Calculated properties

HSE06 hybrid DFT predicts that Mg-site In (In_Mg) in MgHgSi2P4 (space group I-4, No. 82) (1 out of 8) (remark: doubtful: it includes the strain energy of another functional's geometry) has a substitution energy E_sub of 1.98 eV. r2SCAN meta-GGA gives Cr substituting for Mn in Mn (space group Fm-3m) (1 in 27) a substitution energy E_sub of 0.57 eV. GGA-PBEsol predicts that the (100) surface of Ag2Ga2SSe3 (space group C2) (10.9 Å film) has an electron affinity χ of 4.76 eV. GGA-PBEsol predicts that Sc2Rh4ZnSn (space group R-3m, No. 166) has a bulk modulus K of 176 GPa.